Calculated properties

- 4H-silicon carbide, Ag replacing Si (Ag_Si), 4H polytype, charge 0, spin 3/2, on the hexagonal site of Si, about C3v symmetry, nucleus: C with 4 Si at 1.88 Å, 4.77 Å from the atom with the most spin, mean of 6 alike: hybrid DFT (HSE06) ¹³C hyperfine tensor eigenvalue with the smallest absolute value 3.08 MHz, intermediate-magnitude principal value of the ¹³C hyperfine tensor 3.15 MHz, A(¹³C) principal value (largest in magnitude) 6.72 MHz, core polarisation term of the ¹³C isotropic HFCC -1.15 MHz